Simulation summary

HSE run on corundum (aluminium oxide), O vacancy next to an interstitial H atom (remark: the atom fills the vacancy) finished: M_tot (q = +1) = 0 μ_B
HSE run on monoclinic zirconium oxide (No. 14), substitutional Ca impurity at the Zr site next to a substitutional Ca impurity at the Zr site finished: M_tot (q = -4) = 0 μ_B